Computed values

1. tetragonal Co2GaZn (space group No. 139), (101) facet, outermost layer half a plane of Co, subsurface Zn: r2SCAN meta-GGA electron work function 4.61 eV
2. tetragonal EuGe3Rh (space group No. 107), (101) facet, outermost layer half a plane of Eu, subsurface Ge: r2SCAN meta-GGA electron work function 3.20 eV
3. GdNiSb2 (space group P4/nmm), (001) surface, ending in half a plane of Sb over Gd: r2SCAN meta-GGA electron work function 4.73 eV
4. orthorhombic TiW5 (space group No. 65), (001) facet, outermost layer TiW2, subsurface 3 W: r2SCAN meta-GGA electron work function 4.73 eV
5. rhombohedral Ba3IrMn2O9 (space group No. 166), (10-11) facet, outermost layer half a plane of BaO, subsurface Ba: r2SCAN meta-GGA electron work function 3.07 eV
6. Ni3Pt4 (space group R3), (0001) surface, ending in Ni3Pt4 over Ni3Pt4: r2SCAN meta-GGA electron work function 5.27 eV
7. tetragonal EuRu2Si2 (space group No. 139), (101) facet, outermost layer half a plane of Eu, subsurface Ru: r2SCAN meta-GGA electron work function 3.39 eV
8. Fe3Ge (space group Pm-3m), (110) surface, ending in FeGe over 2 Fe: r2SCAN meta-GGA electron work function 4.35 eV
9. tetragonal CoPd2Pt (space group No. 99), (101) facet, outermost layer Pd, subsurface Pd and Pt: r2SCAN meta-GGA electron work function 4.85 eV
10. orthorhombic BNbTa (space group No. 63), (010) facet, outermost layer Ta, subsurface Ta: r2SCAN meta-GGA electron work function 3.95 eV
11. monoclinic Ga3Mg3Pd (space group No. 12), (20-1) facet, outermost layer Mg, subsurface Mg and Mg: r2SCAN meta-GGA electron work function 3.49 eV
12. cubic BLaRh3 (space group No. 221), (110) facet, outermost layer 2 Rh, subsurface LaRhB: r2SCAN meta-GGA electron work function 3.96 eV